[GGA-PBE] marcasite FeTe2 (space group Pnnm), -3% uniaxial strain along [010]: longest Te–X distance (X = first-shell neighbor) = 2.564 Å, average transverse strain = 0.509 %
[GGA-PBE] Ru2CTe (space group Pmn21), +1.6% biaxial strain in the (001) plane: longest Te–X distance (X = first-shell neighbor) = 3.093 Å, relative change in the (001) interplanar spacing = -2.187 %
[rev-vdW-DF2] WMoSTe3 (space group Pmc21), +3% biaxial strain in the (001) plane: longest Te–X distance (X = first-shell neighbor) = 2.767 Å, relative change in the (001) interplanar spacing = -1.555 %
[GGA-PBEsol] Ge2Sb2Te5 (space group Cm), +2.4% uniaxial strain along [001]: longest Te–X distance (X = first-shell neighbor) = 3.258 Å, average transverse strain = -0.372 %
[GGA-PBEsol] MnRb2Te2 (space group Ibam), -1.5% biaxial strain in the (001) plane: longest Te–X distance (X = first-shell neighbor) = 2.714 Å, relative change in the (001) interplanar spacing = 0.805 %
[GGA-PBEsol] Ge3Sb2Se3Te3 (space group C2/m), +2.4% biaxial strain in the (001) plane: longest Te–X distance (X = first-shell neighbor) = 3.046 Å, relative change in the (001) interplanar spacing = -1.637 %
[GGA-PBEsol] AuGaSeTe (space group R3m) (remark: doubtful): longest Te–X distance (X = first-shell neighbor) = 2.891 Å
[r²SCAN] In2TeS (space group Fmmm), -1% biaxial strain in the (001) plane: longest Te–X distance (X = first-shell neighbor) = 2.806 Å, relative change in the (001) interplanar spacing = 0.723 %
[GGA-PBEsol] SnTeO4 (space group Cmmm), at 5 GPa: longest Te–X distance (X = first-shell neighbor) = 2.155 Å, (V − V0)/V0 = -2.735 %
[PBE+D3(BJ)] AlAuTeSe (space group Pmm2), at 8 GPa: longest Te–X distance (X = first-shell neighbor) = 2.744 Å, (V − V0)/V0 = -13.25 %
[rev-vdW-DF2] MgGeTe3 (space group Pm), -1.2% biaxial strain in the (001) plane: longest Te–X distance (X = first-shell neighbor) = 3.138 Å, relative change in the (001) interplanar spacing = 1.014 %
[rVV10] SnGe3TeSe3 (space group Pm), +2.4% biaxial strain in the (001) plane: longest Te–X distance (X = first-shell neighbor) = 2.855 Å
[PBE+D3(BJ)] LaYTe6 (space group Amm2), +1% biaxial strain in the (001) plane: longest Te–X distance (X = first-shell neighbor) = 3.376 Å, relative change in the (001) interplanar spacing = -0.618 %
[PBE+D3(BJ)] VMo2WTe8 (space group Pm), +1% biaxial strain in the (001) plane: longest Te–X distance (X = first-shell neighbor) = 2.829 Å, relative change in the (001) interplanar spacing = -0.719 %
[r²SCAN] NbBiTe4 (space group Imma), -1% biaxial strain in the (010) plane: longest Te–X distance (X = first-shell neighbor) = 3.365 Å, relative change in the (010) interplanar spacing = 1.276 %
[rev-vdW-DF2] MoTeO6 (space group Pmn21), +1% biaxial strain in the (010) plane: longest Te–X distance (X = first-shell neighbor) = 2.013 Å, relative change in the (010) interplanar spacing = -1.146 %
[r²SCAN] Cd4ZnTe5 (space group Imm2), -2% biaxial strain in the (001) plane: longest Te–X distance (X = first-shell neighbor) = 2.834 Å, relative change in the (001) interplanar spacing = 2.552 %
[GGA-PBEsol] MnMgSeTe (space group Pm), +1% uniaxial strain along [001]: longest Te–X distance (X = first-shell neighbor) = 2.955 Å, average transverse strain = -0.264 %
[LDA] Sb4Te3Se3 (space group Cm), -2.25% biaxial strain in the (001) plane: longest Te–X distance (X = first-shell neighbor) = 3.319 Å, relative change in the (001) interplanar spacing = 2.239 %
[PBE+D3(BJ)] BiSb5Te9 (space group Cm), -1.2% biaxial strain in the (001) plane: longest Te–X distance (X = first-shell neighbor) = 3.200 Å, relative change in the (001) interplanar spacing = 1.343 %
[rev-vdW-DF2] Mo3WTe8 (space group Pmm2), -1.6% biaxial strain in the (010) plane: longest Te–X distance (X = first-shell neighbor) = 2.727 Å, relative change in the (010) interplanar spacing = 0.840 %
[PBE+D3(BJ)] Pt3TeSe5 (space group Cm), -1.6% biaxial strain in the (010) plane: longest Te–X distance (X = first-shell neighbor) = 2.634 Å, relative change in the (010) interplanar spacing = 0.928 %
[PBE+D3(BJ)] Sb2As2Se3Te3 (space group Pm), +2.4% uniaxial strain along [100]: longest Te–X distance (X = first-shell neighbor) = 3.324 Å, average transverse strain = -1.057 %
[GGA-PBE] Zn3CdSTe3 (space group Pm), +1% biaxial strain in the (001) plane: longest Te–X distance (X = first-shell neighbor) = 2.867 Å, relative change in the (001) interplanar spacing = -0.899 %